Crystal	Space group	Case	Theory	Result
orthorhombic Ti3N2 (titanium nitride)	Immm	(103) surface plane	r²SCAN	workfunction 3.2 eV
monoclinic Cs3PbSb3 (cesium lead antimonide)	Cm	-	r2SCAN+rVV10	shear modulus 7 GPa; E 19 GPa
orthorhombic Dy4GeTe3	Cmmm	-	r2SCAN+rVV10	shear modulus 41 GPa; E 103 GPa
Cs2NbSeBr5	I4mm	-	HSE06	theoretical band gap Eg 2.2 eV
rhombohedral Y2NS	R-3m	-	r²SCAN	shear modulus 84 GPa; E 207 GPa
orthorhombic Li3Zn2Ga9 intermetallic	Immm	-	r²SCAN	theoretical band gap Eg 0.0 eV
hexagonal Zr5Sn4 intermetallic	P63/mcm	(11-22) surface plane	r²SCAN	workfunction 4.1 eV
rhombohedral BaGa2As2O7	R32	-	HSE06	net magnetic moment μ 0.0 Bohr magnetons per atom